Simulation summary

We ran DFT (LDA) on neutral C in an interstitial position (Cᵢ) in Ag-Cu-Al compound Ag₂CuAl (P2/m) (cell size N_atoms = 32) and found that its density of states within about 0.4 eV of the Fermi level is 0.279 states/eV per atom.
We ran optB88-vdW on La₆Rh₁₀Pt₂Ga₃As₉ (P2) (pair in the far arrangement) and found that its density of states within about 0.4 eV of the Fermi level is 0.678 states/eV per atom.